DFT results

We ran r²SCAN+rVV10 on the (011) surface of CsUZrTe5 (Pmma) (ending in Te over U) and found that its mean of the two principal surface stresses (tension positive) is -0.1 N/m. We ran r²SCAN on a (010)-oriented surface of Ca6Zn2O (P2_1/c) (Ca termination above Ca and Zn) and found that its mean of the two principal surface stresses (tension positive) is 0.6 N/m. We ran r²SCAN+rVV10 on a (001)-oriented surface of Tl4Nb2S11 (P-1) (S termination above Tl) and found that its mean of the two principal surface stresses (tension positive) is 0.3 N/m. When the (001) surface of B19 TiPd (Pmma) (ending in Ti over Pd) is calculated with r²SCAN, the mean of the two principal surface stresses (tension positive) is 0.8 N/m. We ran r²SCAN on the (010) surface of B33 ZrNi (Cmcm) (ending in Zr over Ni) and found that its mean of the two principal surface stresses (tension positive) is 2.1 N/m. We ran r²SCAN on a (110)-oriented surface of BaSi2O2N2 (Pbcn) (SiN termination above O) and found that its mean of the two principal surface stresses (tension positive) is -0.4 N/m. We ran r²SCAN on a (31-3)-oriented surface of La3Ag4Si2 (C2/m) (La3Ag4Si2 termination above La3Ag4Si2) and found that its mean of the two principal surface stresses (tension positive) is 0.6 N/m. We ran r²SCAN on the (111) surface of YbSn3 (Pm-3m) (ending in YbSn3 over YbSn3) and found that its mean of the two principal surface stresses (tension positive) is 1.2 N/m. When a (001)-oriented surface of MoFe2B4 (Immm) (Fe termination above B) is calculated with r²SCAN, the mean of the two principal surface stresses (tension positive) is 2.4 N/m. When a (101)-oriented surface of Mo2N (I4_1/amd) (MoN termination above Mo) is calculated with r²SCAN, the mean of the two principal surface stresses (tension positive) is 5.2 N/m. We ran r²SCAN on the (100) surface of PuTcB4 (Pbam) (ending in B (out of PuTcB2) over B, PuTcB (out of PuTcB2) and B) and found that its mean of the two principal surface stresses (tension positive) is 1.5 N/m. We ran r²SCAN on a (010)-oriented surface of orthorhombic Cr2B (Cr termination above Cr2B2) and found that its mean of the two principal surface stresses (tension positive) is -2.0 N/m. We ran r²SCAN on a (110)-oriented surface of Co2TiSi (Fm-3m) (Co2TiSi termination above Co2TiSi) and found that its mean of the two principal surface stresses (tension positive) is 4.2 N/m. We ran r²SCAN on a (110)-oriented surface of PtSbSe (P2_13) (Se termination above Pt2SbSe) and found that its mean of the two principal surface stresses (tension positive) is 1.0 N/m. We ran r²SCAN on the (0001) surface of Sr3V2O8 (R-3m) (ending in Sr over 3 O) and found that its mean of the two principal surface stresses (tension positive) is 0.0 N/m. We ran r²SCAN on a (110)-oriented surface of Ti2Pd3 (Cmcm) (Pd termination above Ti and Pd) and found that its mean of the two principal surface stresses (tension positive) is 1.4 N/m. We ran r²SCAN on a (100)-oriented surface of Rh5Ge3 (Pbam) (2 Rh termination above Ge) and found that its mean of the two principal surface stresses (tension positive) is 1.4 N/m. When the (01-12) surface of Rh3ZnIn3 (R-3m) (ending in half a plane of Rh2In2 over RhZnIn) is calculated with r²SCAN, the mean of the two principal surface stresses (tension positive) is 2.0 N/m. When a (010)-oriented surface of AgMgGaSe3 (Cm) (AgMgGaSe3 termination above AgMgGaSe3) is calculated with r²SCAN+rVV10, the mean of the two principal surface stresses (tension positive) is 0.6 N/m. We ran r²SCAN on the (110) surface of Ni4B3 (C2/c) (ending in Ni over NiB) and found that its mean of the two principal surface stresses (tension positive) is 3.0 N/m. We ran r²SCAN+rVV10 on a (-111)-oriented surface of C18H20N4NiO6 (P-1) (2 H termination above 2 H and HO) and found that its mean of the two principal surface stresses (tension positive) is 0.1 N/m. We ran r²SCAN on the (001) surface of Ca2Pt2Ga (C2/c) (ending in half a plane of Ga over Ca) and found that its mean of the two principal surface stresses (tension positive) is 1.3 N/m. When the (11-1) surface of Cu2RuO5 (C2/m) (ending in O over half a plane of Cu and O) is calculated with r²SCAN, the mean of the two principal surface stresses (tension positive) is -0.4 N/m. When a (111)-oriented surface of Mg6Ga2N (Fm-3m) (Mg3Ga termination above N) is calculated with r²SCAN, the mean of the two principal surface stresses (tension positive) is 1.2 N/m.